Compound	Symmetry	Method	Remark	Mixing energy relative to CuGaS2 and CuAlS2 in the I-42d structure [meV per atom]
Cu2AlGaS4	No. 82	r2SCAN+D3(BJ)	doubtful: it includes the strain energy of another functional's geometry	1.196